Relaxed structures from a DFT study of Re on Si's site at the perfect screw dislocation in Si (Fd-3m)

They can include metastable forms and reference structures, such as a clean host or a free molecule. Learned potentials proposed many of the starting structures, and made any amorphous part.

The defect in the dipole's cell (ReSi575, net moment 1 μB), relaxed in r2SCAN:
576
Lattice="20.3435 -18.8596 1.9249 19.8426 18.8596 -1.9245 0 0 15.3992" pbc="T T T"
Si 28.898 9.798 -0.948
Si 13.285 8.989 -0.708
Si 26.665 9.053 -0.73
Si 13.279 6.629 -0.639
Si 15.512 9.774 -0.552
Si 24.419 13 -0.566
Si 17.765 5.876 -0.468
Si 24.442 5.919 -0.539
Si 19.985 6.68 -0.457
Si 19.979 9.036 -0.491
Si 22.201 9.839 -0.533
Si 15.519 12.129 -0.505
Si 22.195 12.198 -0.474
Si 17.736 12.933 -0.429
Si 17.791 3.522 -0.333
Si 17.719 15.288 -0.284
Si 19.926 16.105 -0.27
Si 39.053 0.386 0.041
Si 19.849 18.457 -0.013
Si 5.599 0.444 0.088
Si 28.878 0.461 0.067
Si 32.153 0.127 0.264
Si 13.501 -2.813 0.354
Si 26.858 -2.662 0.414
Si 5.492 2.792 0.361
Si 34.493 3.424 0.436
Si 11.317 -3.707 0.644
Si 32.28 2.538 0.604
Si 7.721 3.525 0.602
Si 11.307 -6.028 0.722
Si 7.717 5.905 0.687
Si 29.166 -6.572 0.758
Si 30.03 6.637 0.858
Si 30.026 9.002 0.928
Si 9.931 9.061 0.929
Si 9.058 -6.699 1.05
Re 30.264 -1.219 0.968
Si 9.929 6.687 1.024
Si 31.367 -5.731 1.109
Si 27.789 5.924 1.14
Si 31.531 -3.311 1.235
Si 27.786 3.58 1.186
Si 12.16 9.825 1.152
Si 25.554 9.833 1.241
Si 12.201 2.684 1.339
Si 14.409 5.854 1.33
Si 25.55 12.201 1.309
Si 6.765 -2.667 1.387
Si 16.634 6.646 1.432
Si 23.329 6.7 1.398
Si 16.631 9.002 1.39
Si 23.323 9.057 1.374
Si 18.853 9.804 1.435
Si 14.406 12.911 1.415
Si 4.549 -3.494 1.513
Si 25.575 2.78 1.501
Si 14.422 3.494 1.478
Si 21.107 5.9 1.475
Si 18.848 12.159 1.491
Si 21.065 12.965 1.478
Si 10.281 -0.551 1.602
Si 18.914 2.735 1.625
Si 21.128 3.543 1.599
Si 21.037 15.319 1.629
Si 33.74 -2.783 1.68
Si 25.545 0.433 1.821
Si 16.776 -0.43 1.943
Si 23.365 -0.385 1.884
Si 2.198 0.416 1.925
Si 12.4 0.357 1.874
Si 18.985 0.384 1.887
Si 33.595 -0.445 2.02
Si 6.674 -0.34 2.036
Si 35.78 0.387 2.012
Si 19.159 -16.121 2.205
Si 21.372 -15.304 2.214
Si 21.277 -3.541 2.179
Si 16.825 -2.785 2.172
Si 23.491 -2.726 2.208
Si 21.355 -12.947 2.336
Si 19.087 -6.706 2.326
Si 21.306 -5.896 2.326
Si 14.614 -3.594 2.284
Si 35.678 2.723 2.309
Si 4.365 3.58 2.287
Si 16.873 -12.24 2.388
Si 23.574 -12.138 2.402
Si 16.872 -9.877 2.427
Si 23.577 -9.778 2.425
Si 19.095 -9.065 2.377
Si 14.629 -5.951 2.417
Si 14.648 -13.062 2.487
Si 25.808 -6.6 2.474
Si 28.069 -3.439 2.454
Si 10.152 -2.777 2.511
Si 12.415 -9.106 2.63
Si 25.799 -8.959 2.551
Si 12.416 -6.754 2.632
Si 28.05 -5.814 2.638
Si 8.813 2.875 2.648
Si 31.161 3.447 2.589
Si 31.154 5.817 2.72
Si 28.928 0.381 2.779
Si 8.708 0.567 2.931
Si 28.9 9.808 2.905
Si 32.51 -6.664 3.046
Si 7.938 -5.876 3.042
Si 28.931 2.728 3.015
Si 11.057 5.87 3.019
Si 26.684 6.663 3.129
Si 13.276 9.025 3.131
Si 26.677 9.032 3.133
Si 7.946 -3.504 3.162
Si 30.238 -2.584 3.189
Si 11.059 3.499 3.168
Si 13.28 6.658 3.205
Si 24.449 5.917 3.315
Si 15.511 9.778 3.302
Si 22.197 9.833 3.315
Si 24.414 12.99 3.274
Si 24.466 3.564 3.431
Si 17.756 5.87 3.38
Si 19.978 6.675 3.389
Si 19.974 9.032 3.358
Si 15.511 12.13 3.351
Si 22.191 12.191 3.376
Si 17.73 12.938 3.427
Si 3.401 -2.722 3.499
Si 15.558 2.706 3.463
Si 22.252 2.761 3.54
Si 17.777 3.514 3.511
Si 34.829 -3.607 3.551
Si 37.006 -2.779 3.615
Si 17.738 15.292 3.599
Si 19.936 16.107 3.604
Si 26.819 -0.371 3.68
Si 3.239 -0.381 3.842
Si 20.109 -0.405 3.833
Si 15.597 0.361 3.816
Si 22.306 0.411 3.797
Si 13.373 -0.458 3.922
Si 36.922 -0.429 3.876
Si 5.404 0.436 3.909
Si 39.114 0.39 3.889
Si 19.845 18.456 3.885
Si 32.548 0.355 4.016
Si 22.499 -16.092 4.113
Si 17.947 -3.572 4.108
Si 20.159 -2.757 4.075
Si 18.048 -15.333 4.166
Si 17.971 -5.928 4.244
Si 24.646 -3.495 4.185
Si 13.483 -2.805 4.2
Si 5.474 2.797 4.213
Si 18.019 -12.982 4.291
Si 24.694 -12.924 4.329
Si 20.237 -12.175 4.271
Si 20.227 -9.82 4.303
Si 22.449 -9.015 4.335
Si 15.754 -6.735 4.328
Si 22.441 -6.658 4.273
Si 26.875 -2.685 4.277
Si 30.409 -0.486 4.348
Si 34.532 3.491 4.292
Si 15.756 -9.094 4.367
Si 24.665 -5.851 4.357
Si 32.31 2.686 4.445
Si 13.538 -12.262 4.454
Si 26.916 -12.135 4.492
Si 13.539 -9.905 4.509
Si 26.919 -9.777 4.494
Si 11.255 -3.534 4.457
Si 7.658 3.691 4.489
Si 29.156 -6.65 4.639
Si 11.266 -5.911 4.557
Si 7.671 6.012 4.555
Si 29.147 -9.014 4.729
Si 30.026 6.627 4.702
Si 9.929 9.042 4.79
Si 30.023 8.994 4.773
Si 9.053 -6.684 4.906
Si 9.922 6.682 4.874
Si 31.406 -5.969 4.964
Si 31.462 -3.641 5.012
Si 27.821 5.823 5.008
Si 12.159 9.791 5.034
Si 27.834 3.431 5.075
Si 25.544 9.845 5.079
Si 6.772 -2.7 5.21
Si 12.209 2.658 5.215
Si 14.4 5.855 5.179
Si 23.322 6.7 5.243
Si 16.627 9 5.243
Si 23.32 9.057 5.221
Si 25.54 12.204 5.156
Si 14.426 3.486 5.332
Si 21.101 5.902 5.319
Si 16.631 6.642 5.284
Si 18.852 9.803 5.286
Si 18.846 12.161 5.343
Si 14.387 12.914 5.267
Si 21.067 12.968 5.329
Si 4.553 -3.51 5.355
Si 33.643 -2.793 5.423
Si 25.59 2.765 5.353
Si 21.118 3.548 5.439
Si 8.685 0.536 5.455
Si 18.905 2.736 5.466
Si 21.05 15.325 5.49
Si 25.711 0.423 5.619
Si 6.568 -0.373 5.743
Si 16.773 -0.433 5.739
Si 23.475 -0.38 5.724
Si 18.964 0.384 5.702
Si 33.694 -0.45 5.841
Si 2.205 0.413 5.837
Si 12.295 0.328 5.867
Si 35.854 0.366 5.851
Si 21.288 -3.533 6.027
Si 16.813 -2.786 6.005
Si 19.177 -16.12 6.054
Si 21.387 -15.311 6.064
Si 14.606 -3.599 6.124
Si 23.509 -2.722 6.058
Si 4.362 3.574 6.147
Si 21.361 -12.956 6.185
Si 16.891 -12.213 6.24
Si 19.102 -9.052 6.228
Si 19.092 -6.696 6.178
Si 21.312 -5.889 6.175
Si 35.685 2.706 6.151
Si 14.67 -13.015 6.347
Si 23.579 -12.152 6.253
Si 16.881 -9.857 6.28
Si 23.57 -9.796 6.275
Si 25.788 -6.65 6.322
Si 14.628 -5.955 6.256
Si 28.013 -3.502 6.332
Si 25.796 -9.011 6.398
Si 12.407 -6.744 6.434
Si 8.819 2.763 6.358
Si 12.408 -9.104 6.452
Si 28.014 -5.864 6.499
Si 10.162 -2.886 6.504
Si 31.132 3.466 6.475
Si 31.141 5.835 6.576
Si 28.897 9.798 6.75
Si 10.263 -0.577 6.777
Si 30.391 -0.579 6.805
Si 7.923 -5.874 6.899
Si 30.267 -2.894 6.862
Si 11.04 5.861 6.869
Si 26.668 6.685 6.937
Si 32.509 -6.717 6.96
Si 7.918 -3.506 7.04
Si 11.028 3.49 6.994
Si 13.273 9.001 7.002
Si 26.667 9.041 6.957
Si 28.916 2.723 7.059
Si 13.272 6.638 7.063
Si 24.421 12.996 7.129
Si 17.764 5.876 7.231
Si 24.444 5.914 7.152
Si 19.985 6.678 7.24
Si 19.979 9.035 7.209
Si 15.502 9.779 7.152
Si 22.202 9.837 7.165
Si 15.497 12.135 7.203
Si 22.196 12.195 7.227
Si 3.422 -2.724 7.35
Si 15.575 2.714 7.318
Si 24.451 3.561 7.266
Si 17.718 12.936 7.278
Si 34.719 -3.595 7.359
Si 22.236 2.762 7.376
Si 17.789 3.522 7.364
Si 17.687 15.291 7.438
Si 19.902 16.103 7.445
Si 36.928 -2.783 7.453
Si 22.277 0.41 7.591
Si 13.566 -0.451 7.737
Si 3.368 -0.38 7.712
Si 20.07 -0.405 7.653
Si 26.657 -0.382 7.677
Si 32.414 0.304 7.713
Si 15.73 0.369 7.654
Si 19.826 18.453 7.718
Si 36.867 -0.439 7.769
Si 5.594 0.44 7.797
Si 39.058 0.381 7.764
Si 17.928 -3.568 7.948
Si 20.135 -2.757 7.907
Si 22.494 -16.092 7.979
Si 18.051 -15.338 8.013
Si 24.629 -3.512 8.04
Si 28.763 0.523 8.035
Si 18.02 -12.985 8.139
Si 20.237 -12.181 8.118
Si 22.432 -6.667 8.124
Si 17.961 -5.924 8.092
Si 13.501 -2.813 8.051
Si 5.487 2.787 8.066
Si 34.529 3.465 8.13
Si 24.692 -12.93 8.192
Si 20.224 -9.826 8.152
Si 15.753 -9.088 8.219
Si 22.444 -9.023 8.184
Si 15.743 -6.73 8.179
Si 24.652 -5.868 8.204
Si 26.851 -2.709 8.16
Si 13.529 -12.239 8.308
Si 11.318 -3.707 8.342
Si 32.312 2.641 8.262
Si 7.718 3.516 8.307
Si 26.906 -12.127 8.393
Si 13.526 -9.874 8.359
Si 26.906 -9.778 8.375
Si 11.308 -6.029 8.42
Si 7.711 5.892 8.395
Si 29.138 -6.673 8.497
Si 29.141 -9.032 8.589
Si 30.02 6.652 8.563
Si 30.026 9.013 8.63
Si 9.059 -6.7 8.748
Si 9.925 6.666 8.735
Si 9.922 9.032 8.65
Si 31.365 -5.939 8.844
Si 31.372 -3.594 8.874
Si 27.752 3.658 8.922
Si 27.769 5.979 8.862
Si 12.149 9.797 8.892
Si 25.556 9.831 8.932
Si 12.201 2.685 9.039
Si 14.406 5.86 9.033
Si 25.553 12.198 9.002
Si 6.769 -2.67 9.089
Si 16.633 6.647 9.131
Si 23.329 6.699 9.091
Si 16.628 9.004 9.09
Si 23.325 9.055 9.07
Si 18.851 9.804 9.134
Si 14.369 12.917 9.121
Si 4.554 -3.498 9.217
Si 25.557 2.791 9.198
Si 14.421 3.498 9.179
Si 21.108 5.898 9.171
Si 18.843 12.16 9.189
Si 21.062 12.963 9.176
Si 33.57 -2.816 9.28
Si 10.285 -0.551 9.301
Si 18.913 2.734 9.321
Si 21.126 3.542 9.293
Si 21.031 15.318 9.33
Si 25.463 0.438 9.488
Si 16.775 -0.43 9.637
Si 23.305 -0.383 9.574
Si 2.181 0.411 9.642
Si 12.403 0.358 9.573
Si 18.983 0.384 9.579
Si 33.434 -0.485 9.677
Si 6.678 -0.342 9.739
Si 35.664 0.339 9.702
Si 19.159 -16.126 9.911
Si 21.37 -15.311 9.919
Si 21.241 -3.547 9.862
Si 16.826 -2.785 9.868
Si 23.437 -2.727 9.877
Si 21.348 -12.956 10.039
Si 19.081 -6.707 10.025
Si 21.296 -5.899 10.023
Si 14.616 -3.592 9.982
Si 35.649 2.688 10.008
Si 4.36 3.575 9.993
Si 16.885 -12.226 10.087
Si 23.565 -12.153 10.105
Si 16.875 -9.868 10.128
Si 23.56 -9.797 10.128
Si 19.096 -9.063 10.077
Si 14.631 -5.948 10.117
Si 14.663 -13.032 10.185
Si 25.771 -6.641 10.177
Si 27.992 -3.521 10.195
Si 10.157 -2.777 10.211
Si 12.416 -9.1 10.331
Si 25.777 -8.991 10.255
Si 12.418 -6.75 10.333
Si 31.154 3.456 10.294
Si 28.001 -5.876 10.352
Si 8.814 2.872 10.351
Si 31.155 5.824 10.415
Si 28.771 0.509 10.536
Si 8.713 0.565 10.633
Si 28.901 9.812 10.61
Si 7.941 -5.879 10.741
Si 11.059 5.862 10.729
Si 32.484 -6.702 10.825
Si 30.228 -2.877 10.761
Si 28.902 2.826 10.762
Si 26.666 6.706 10.842
Si 26.668 9.062 10.841
Si 7.953 -3.507 10.862
Si 11.061 3.493 10.873
Si 13.282 6.652 10.92
Si 13.276 9.018 10.857
Si 24.441 5.928 11.015
Si 15.508 9.784 11.001
Si 22.2 9.83 11.012
Si 15.503 12.139 11.046
Si 24.418 12.986 10.97
Si 24.45 3.576 11.126
Si 17.759 5.869 11.078
Si 19.981 6.672 11.087
Si 19.976 9.029 11.054
Si 22.194 12.188 11.071
Si 17.723 12.941 11.124
Si 34.672 -3.593 11.222
Si 3.399 -2.725 11.198
Si 15.561 2.704 11.161
Si 22.24 2.765 11.24
Si 17.78 3.512 11.21
Si 36.891 -2.785 11.306
Si 17.693 15.297 11.274
Si 19.906 16.107 11.289
Si 26.697 -0.334 11.358
Si 3.245 -0.383 11.544
Si 20.09 -0.404 11.535
Si 15.603 0.359 11.516
Si 22.277 0.416 11.498
Si 13.378 -0.458 11.622
Si 36.799 -0.439 11.599
Si 5.409 0.436 11.61
Si 39.03 0.375 11.602
Si 19.83 18.458 11.568
Si 32.361 0.253 11.74
Si 22.492 -16.097 11.821
Si 17.942 -3.572 11.809
Si 24.549 -3.5 11.848
Si 20.151 -2.757 11.773
Si 30.25 -0.79 11.828
Si 18.025 -15.357 11.868
Si 17.969 -5.928 11.946
Si 13.489 -2.804 11.902
Si 26.728 -2.661 11.908
Si 5.476 2.798 11.915
Si 18.005 -13 11.992
Si 24.688 -12.929 12.034
Si 20.225 -12.188 11.974
Si 20.217 -9.831 12.005
Si 22.437 -9.023 12.037
Si 15.753 -6.734 12.03
Si 22.423 -6.667 11.975
Si 34.497 3.446 11.987
Si 15.757 -9.092 12.069
Si 24.639 -5.852 12.051
Si 32.273 2.617 12.131
Si 13.539 -12.257 12.154
Si 26.91 -12.142 12.198
Si 13.54 -9.901 12.211
Si 26.908 -9.785 12.2
Si 11.26 -3.532 12.158
Si 7.66 3.693 12.191
Si 11.269 -5.908 12.258
Si 7.674 6.015 12.257
Si 29.134 -9.026 12.442
Si 29.131 -6.668 12.351
Si 30.034 6.624 12.409
Si 9.932 9.047 12.495
Si 30.028 8.993 12.476
Si 9.056 -6.681 12.609
Si 9.924 6.686 12.579
Si 31.353 -5.942 12.735
Si 27.808 5.88 12.719
Si 31.298 -3.598 12.797
Si 27.805 3.511 12.775
Si 12.155 9.811 12.754
Si 25.54 9.856 12.79
Si 6.777 -2.701 12.906
Si 12.213 2.654 12.918
Si 14.408 5.843 12.882
Si 23.319 6.702 12.947
Si 16.633 9 12.937
Si 23.318 9.059 12.924
Si 25.538 12.212 12.861
Si 4.558 -3.514 13.049
Si 14.431 3.478 13.034
Si 21.1 5.903 13.022
Si 16.635 6.642 12.982
Si 18.856 9.803 12.981
Si 18.852 12.16 13.033
Si 14.393 12.916 12.972
Si 21.072 12.967 13.022
Si 25.574 2.792 13.051
Si 21.117 3.548 13.145
Si 33.527 -2.822 13.164
Si 8.69 0.536 13.154
Si 18.905 2.735 13.169
Si 21.048 15.325 13.169
Si 25.656 0.455 13.314
Si 6.575 -0.374 13.44
Si 16.775 -0.434 13.445
Si 23.442 -0.374 13.428
Si 18.966 0.383 13.413
Si 2.197 0.416 13.526
Si 33.458 -0.501 13.646
Si 12.299 0.326 13.569
Si 35.674 0.326 13.589
Si 21.274 -3.533 13.733
Si 16.82 -2.786 13.712
Si 19.155 -16.132 13.759
Si 21.371 -15.317 13.766
Si 14.611 -3.598 13.828
Si 23.487 -2.718 13.759
Si 4.364 3.585 13.844
Si 21.357 -12.957 13.888
Si 16.874 -12.232 13.94
Si 19.094 -9.06 13.93
Si 19.087 -6.701 13.881
Si 21.305 -5.89 13.879
Si 27.927 -3.346 13.877
Si 35.643 2.676 13.857
Si 14.652 -13.047 14.042
Si 23.578 -12.142 13.955
Si 16.873 -9.871 13.98
Si 23.577 -9.78 13.976
Si 25.805 -6.596 14.016
Si 14.63 -5.954 13.959
Si 29.943 -2.065 14.042
Si 25.805 -8.972 14.096
Si 12.409 -6.742 14.136
Si 8.823 2.762 14.057
Si 12.411 -9.101 14.154
Si 28.027 -5.742 14.165
Si 10.164 -2.886 14.204
Si 31.18 3.435 14.177
Si 31.157 5.814 14.277
Si 10.266 -0.578 14.479
Si 7.923 -5.872 14.6
Si 11.044 5.86 14.568
Si 32.503 -6.685 14.686
Si 7.918 -3.504 14.74
Si 28.965 2.706 14.652
Si 11.03 3.49 14.694
Si 26.664 6.7 14.654
Si 3.422 -2.724 15.037
Si 15.578 2.709 15.02
Si 24.451 3.565 14.978
Si 34.712 -3.595 15.06
Si 36.922 -2.78 15.149
Si 22.238 2.763 15.084
Si 26.68 -0.335 15.341
Si 22.288 0.41 15.314
Si 13.567 -0.452 15.441
Si 3.375 -0.378 15.396
Si 20.079 -0.405 15.369
Si 36.858 -0.431 15.44
Si 15.731 0.366 15.358
Si 20.147 -2.756 15.625
Si 22.495 -16.088 15.675
Si 18.018 -15.359 15.714
Si 17.936 -3.567 15.658
Si 24.64 -3.496 15.738
Si 18.005 -13.002 15.839
Si 20.226 -12.187 15.818
Si 22.439 -6.661 15.824
Si 17.962 -5.924 15.796
Si 24.702 -12.914 15.89
Si 20.223 -9.83 15.852
Si 15.752 -9.091 15.92
Si 22.444 -9.017 15.884
Si 15.745 -6.732 15.881
Si 24.661 -5.85 15.904
Si 13.533 -12.247 16.006
Si 26.916 -12.098 16.088
Si 13.528 -9.88 16.058
Si 26.927 -9.738 16.067
Si 29.16 -8.96 16.272
